Simulation summary

Crystal  Symmetry  Case  Theory  Remark  Result
SiC  P63mc  interstitial He at the C core of the basal 90° Shockley partial, 4H polytype, Burgers vector 1/3⟨1-100⟩, line along ⟨11-20⟩, glide plane (0001), core structure: glide set, with the double-period reconstruction, one defect per 12.3 Å of line  DFT (r2SCAN)  -  dNN(He) at the dislocation core, q = 0 2.06 Å; q_Löwdin(He) at the dislocation core, defect charge q = 0 0.10 e; separation between the most favourable binding site and the centre of the dislocation core in charge state 0 1.6 Å; percentage excess in Voronoi volume, in the pristine core, at its preferred site in charge state 0 3.6 %
reaction ZrI* + H* → Zr* + HI* on Al-terminated D023-ZrAl3(110)  -  -  optB88-vdW//rev-vdW-DF2  this method puts whole depositions too far uphill  reaction energy with each species adsorbed separately 2.56 eV
MoS₂  -  recoiling Mo atom, 2H polytype, bonded to 6 S, 150-atom cell at 0 K, at r2SCAN+rVV10's lattice, kicked about 3° off [10-10], 65° from pointing at a bonded neighbour, on a line that passes 1.4 Å from the Mo atom 2.8 Å ahead, one trajectory after a recoil of 51.4 eV  r2SCAN molecular dynamics  -  kinetic energy of the primary knock-on atom at 763.47 fs 0.46 eV; kinetic energy of the primary knock-on atom at 1144.77 fs 0.13 eV
(101) surface of α-cristobalite SiO₂ with 4.9 Q³ silanols per nm²  -  reaction O-Si(SiCl3)Cl2* + H2O → O-SiCl2(OH)* + SiHCl3 (co-reactant's ligand exchange; following O-H* + Si2Cl6 → O-Si(SiCl3)Cl2* + HCl; the grafted Si is bonded to one O of the surface; SiCl3 = trichlorosilyl), 1.63 nm² cell  HSE06-D3(BJ)//r2SCAN+rVV10 with a CCSD(T) cluster correction  not checked against measurements  E_ads before reaction (negative = bound) -0.67 eV
first transition state in the aqueous oxidation of the Si-Si bond of Si(OH)2-Si on an edge of a ten-atom cage cut from silicon and capped with H, as on a (100) face (a cluster model of silicon) by H2SO5  -  3 further explicit waters, etchant at 1 mol/L, its parts already together, multistep oxidation; at this point: Si-O forms and H transfer  B3LYP-D4/C-PCM  -  d(Si–Si) for the bond to the leaving group 2.365 Å; imaginary frequency magnitude 368 cm⁻¹; interatomic distance r(Si-O) for the developing bond 2.147 Å; angle of the bond being formed to the leaving-group bond 79 °
luzonite Ga₃AlAs₄  -  Cr_{Al}, an ordered alloy  DFT (r2SCAN)  -  QTAIM charge of the Cr atom with the defect in the +1 charge state 1.03 e; QTAIM charge of the Cr atom with the defect in the 0 charge state 1.03 e; QTAIM charge of the Cr atom with the defect in the -1 charge state 0.94 e; QTAIM charge of the Cr atom with the defect in the -2 charge state 0.76 e
O vacancy plus H close to the interface between orthorhombic-phase Hf₀.₅Zr₀.₅O₂(100) and amorphous SiO₂  -  0.7 Å into the orthorhombic Hf0.5Zr0.5O2 from interface 1  DFT (r2SCAN)  one site in one model; the defect moves or rebonds away from this site; the passivant doesn't stay bonded at the defect; includes a wider rearrangement of the stack; its depth differs with its charge; not checked against measurements  binding energy (positive if bound) relative to a free H atom (Fermi level at the VBM of orthorhombic Hf0.5Zr0.5O2) 4.87 eV; binding energy (positive if bound) relative to a free H atom (Fermi level at mid-gap of orthorhombic Hf0.5Zr0.5O2) 2.65 eV
HfZrO₄  No. 7  V_{O}–Al_{Zr} center, polar orthorhombic phase, Hf and Zr in alternate (001) planes, charge 0, spin 1/2, on the O site with 2 Hf and 2 Zr at a mean 2.19 Å, about C1 symmetry, nucleus: O with 2 Hf at 2.04 to 2.17 Å and 1 Zr at 2.11 Å, 3.5 Å from the atom with the most spin  hybrid DFT (HSE06)  -  Np↑ − Np↓ in the atom's PAW sphere 0.009 electrons
(0001)-oriented hexagonal La₂O₃ with a hydroxylated surface carrying 10.0 OH sites per nm²  -  B atom (in B2H6; bonded to 4 H) of reacted B2H6 (rearranged), coverage 0.83 per nm²  r2SCAN on r2SCAN+rVV10 geometries  one of several forms of this termination; the surface is metastable, as it has a lower form; other products may be lower  ground-state q_Bader(B) 1.75 e
reaction Co(iPr-amd)2* → Co(CH3CH(CH3)NC(CH3)NC(CH3)CH3)(iPr-amd)* + H* on Co/Si-terminated CoSi(100) precovered with 10.2 H per nm²  -  1.56 nm² cell, iPr-amd: N,N'-diisopropylacetamidinate  RPBE//rev-vdW-DF2  close to its periodic image, so may depend on the cell's size; the barrier may be far too high, as the path may not begin at the reactant's lowest pose; may be bound too weakly, as this method favours another spin; the reactant is unbound in this method, so this means little  forward activation barrier from the adsorbed reactant 0.81 eV
α-AlF3(01-12) at its sixfold site  -  reaction Al(N2H4)* + 3 F* → Al vacancy + AlF3(N2H4)(g) at a top Al atom (originally bonded to 6 F), 1.92 nm² cell  rev-vdW-DF2//r2SCAN+rVV10  not checked against measurements; a state may be metastable  energy change on desorption of the etch product 5.53 eV
monoclinic HfO₂(001) hydroxylated to 7.6 bridged OH groups/nm²  -  surface O atom (bonded to 2 Hf, and to Hf of the adsorbate; 0.1 Å below the adsorbate-free surface's top heavy atom; O-Hf 2.13 to 2.15 Å, O-adsorbate Hf 2.00 Å) beside the adsorbed product of the step O-H* + O-Hf(NMe2)3* → (O)2Hf(NMe2)2* + HNMe2 (earlier: Hf(NMe2)4 binds at O-H and loses NMe2 as HNMe2), coverage 0.95 per nm²  r2SCAN ΔSCF on r2SCAN+rVV10 geometries  its lab check passed, but had no case like this; the product may have lower forms  O 1s binding energy (referenced to the vacuum level of the adsorbate-free surface, calibrated to one measured line) 535.86 eV; ΔBE(O 1s) vs. the substrate peak 0.55 eV; initial-state component of the O 1s binding energy shift with respect to the substrate line 0.42 eV; core-hole screening contribution to the O 1s BE shift relative to the substrate signal 0.13 eV
(100) germanium substrate, originally bare with buckled dimers in a p(2×2) pattern, that has taken up 3.1 × 10¹⁴ HF/cm²  -  recoil ejection of H from the surface, kick along the outward normal to the H atom, which has 1 H-Ge bond to the surface and lies 0.12 Å below the highest atom, 1.28 nm² cell at 0 K  RPBE on r2SCAN geometries  the same calculation in r2SCAN missed its lab check on differences between elements' cohesive energies  rigid dissociation energy for loss of neutral H (no atoms relaxed) 2.93 eV
a-GaZnO (Ga:Zn = 5:1)  -  Zn atom (bonded to 5 O; to 4 O without the defect; 3.85 Å from the defect) at interstitial H (charge -1; as H on metal; nearest metals Ga at 1.6 Å, Zn at 2.2 Å, Zn at 2.8 Å, Ga at 2.9 Å and Ga at 3.0 Å)  DFT (r2SCAN)  such values missed their lab check; a learned potential made the glass; usually not the lowest form at this charge  ⁶⁷Zn quadrupolar coupling constant C_Q -11.3 MHz; quadrupolar asymmetry 0.79
a-InZnO (In:Zn = 1:5)  -  In atom (bonded to 5 O at 2.10 to 2.19 Å), defect-free, quenched sample 4  DFT (r2SCAN)  such values missed their lab check, which had only other elements; a learned potential made the glass  ¹¹⁵In C_Q 128 MHz; quadrupolar asymmetry 0.59
zinc-blende CdS  -  Rh_{Cd}, with the pure elements as reservoirs  rev-vdW-DF2 with HSE06 band edges  not checked against measurements  defect formation enthalpy with the Fermi energy at midgap 2.53 eV; preferred defect charge q with the electron chemical potential at mid-gap 0.00 e
a-InZnO (In:Zn = 1:1)  -  In atom (neighbours O at 1.99, 2.03, 2.10 and 2.12 Å; nearest metal Zn at 2.88 Å; 2.44 Å from the defect) at an O vacancy (charge +2; the missing O was bonded to 2 In and 2 Zn; nearest metals In at 2.4 Å, In at 2.7 Å, Zn at 2.7 Å, Zn at 2.7 Å and Zn at 2.7 Å)  r2SCAN ΔSCF  not checked against measurements; a learned potential made the glass; without the cell's charged background, about 0.2 eV higher per unit of positive charge  XPS chemical shift ΔEb of the In 3d level relative to its mean in the defect-free film 0.52 eV
amorphous In-Ga-Zn-O (In:Ga:Zn = 3:1:1)  -  O atom (bonded to 2 In and 1 Ga; 2.75 Å from the defect) at an O vacancy with one H 3.6 Å away (charge -1; as H on metal; the missing O was bonded to 3 In; the metals nearest to the vacant site are Ga at 1.7 Å, In at 1.7 Å, In at 2.3 Å, In at 3.1 Å and In at 3.1 Å)  DFT (r2SCAN)  such values missed their lab check; a learned potential made the glass; it may ionize in a larger cell; metals trap two of the electrons, and in HSE06 such forms are almost never as stable as charge +1  ¹⁷O quadrupolar coupling constant C_Q 5.04 MHz; quadrupolar asymmetry 0.08
the reaction Ti(CH3)Cl3* → Ti(CH3)Cl2* + Cl* on Si-terminated C49-TiSi2(021) (axes a < c < b)  -  -  harmonic transition-state theory on r2SCAN+rVV10//rev-vdW-DF2  the same calculation in rev-vdW-DF2 missed its lab check on barriers; an adsorbed state has a lower form, perhaps behind a barrier; DFT didn't follow the whole path  log₁₀ of the forward rate constant kf (s⁻¹) at 200 °C 10.8; log₁₀ of the forward rate constant kf (s⁻¹) at 300 °C 11.0; log₁₀ of the forward rate constant kf (s⁻¹) at 400 °C 11.2
the gas-phase dissociation GaCl2(NiPr2) → GaCl(NiPr2) + Cl  -  -  r2SCAN-D4//ωB97X-D3(BJ)  not checked against measurements  energy required to break the bond at T = 0 K 4.28 eV
an extra F atom in amorphous W4N  -  mean over cells  r2SCAN on a learned potential's geometries  a learned potential made the glass; too high, as those sites weren't relaxed in DFT  median relative site energy vs. the most stable site, other sites only 2.76 eV
gas-phase insertion reaction of SiHCl with WOCl₄ giving WO(SiHCl₂)Cl₃  -  -  ωB97X-D3(BJ)  -  entropy of reaction at 298 K and 1 bar -160.2 J/(mol K); ΔZPE_rxn 11.3 kJ/mol
a-InGaZnO₄ (cooling rate 270 K/ps)  -  O atom (bonded to 1 In, 1 Ga and 1 Zn; 3.78 Å from the defect) at an O vacancy (charge +2; the missing O was bonded to 1 In and 2 Ga; nearest metals Ga at 2.0 Å, In at 2.1 Å, In at 2.8 Å, Ga at 3.0 Å and Ga at 3.1 Å)  DFT (r2SCAN)  such values missed their lab check; a learned potential made the glass  ¹⁷O quadrupolar coupling constant C_Q 5.83 MHz; quadrupolar asymmetry 0.34
TiN(111) with a complete NH monolayer at the would-be N positions  -  surface N atom (bonded to 3 Ti; accepting an H bond from N; 0.1 Å below the adsorbate-free surface's top heavy atom) beside reacted NH2 (turned into NH3 (with H from the slab, with no bond to the surface)), coverage 1.08 per nm²  PBEsol ΔSCF on r2SCAN+rVV10 geometries  its lab check passed, but had no case like this; an idealized termination; other products may be lower  N 1s binding energy (referenced to the Fermi level, calibrated to one measured line) 395.88 eV; ΔBE(N 1s) vs. the substrate peak -1.56 eV